Calculated properties

MS-PBEl predicts that Pd4Se2Te5S (P1) (remark: doubtful: it includes the strain energy of another functional's geometry) has an enthalpy of mixing ΔH_mix from the P21 end members Pd2SeS3 and Pd2SeTe3 of 30.24 meV atom⁻¹.
r2SCAN+rVV10 gives Pd2SeTeS2 (P1) (remark: doubtful: it includes the strain energy of another functional's geometry) an enthalpy of mixing ΔH_mix from the P21 end members Pd2SeS3 and Pd2SeTe3 of 29.45 meV atom⁻¹.
rVV10 predicts that Pd4Se2Te3S3 (P1) (remark: doubtful: the cell and its end members may not have kept one structure) has an enthalpy of mixing ΔH_mix from the P21 end members Pd2SeS3 and Pd2SeTe3 of 35.38 meV atom⁻¹.